DFT results

transition-state theory on r2SCAN+rVV10 gives the reaction [C2H3O2]* + Ti(NMe2)4 → NMe2* + [C2H3O2]Ti(NMe2)3* (Ti(NMe2)4 = tetrakis(dimethylamido)titanium) at a full inhibitor layer of acetic acid (bound by AcOH → C2H3O2* + ½ H2; 7.6 per nm²) on bare ruthenium(0001) (1.57 nm² cell, gas at 10 Pa) (remark: not checked against measurements; a surface atom is drawn up, over an unknown barrier; from a constrained structure, not a true saddle; the final products' energy is unknown; with estimated vibrations) a log10 of the site-normalised net rate (s⁻¹) at 150 °C, parallel reactions not considered of -72.8, a log10 of the site-normalised net rate (s⁻¹) at 250 °C, parallel reactions not considered of -60.2 and a log10 of the site-normalised net rate (s⁻¹) at 350 °C, parallel reactions not considered of -51.6.
transition-state theory on rev-vdW-DF2//r2SCAN+rVV10 predicts that the reaction MoCl5 → MoCl4* + Cl* at a full inhibitor layer of hexafluoroacetylacetone (enol) (bound by Hhfac → C5HO2F6* + ½ H2; 2.6 per nm²), less one molecule per cell, on bare molybdenum(110) (1.54 nm² cell, gas at 10 Pa) (remark: not checked against measurements; an upper limit; other bonds change too; with estimated vibrations) has a log10 of the site-normalised net rate (s⁻¹) at 250 °C, parallel reactions not considered of 4.1, a log10 of the site-normalised net rate (s⁻¹) at 400 °C, parallel reactions not considered of 4.1 and a log10 of the site-normalised net rate (s⁻¹) at 550 °C, parallel reactions not considered of 4.0.